Simulation summary

| formula | method | local spin moment on Co [μB] | local spin moment on V [μB] |
|---|---|---|---|
| Heusler Co2VGa | AM05 | 0.00 | 0.00 |